Calculated properties

Crystal & Space group & Theory & Result \\
\hline
K$_{2}$OsO$_{2}$(OH)$_{4}$ & I4/mmm, no. 139 & r2SCAN meta-GGA & field gradient Vzz (Os) -25.4 ×10²¹ V/m²; field gradient's asymmetry (Os) 0.00 \\
Fe6Ni5Pd & Cmmm & r2SCAN+SOC & magnetic anisotropy constant 0.23 MJ/m³; magnetic anisotropy energy 0.018 meV per magnetic atom; magnetic anisotropy field 0.33 T; magnetic hardness parameter 0.30; bound on the energy product 382 kJ/m³ \\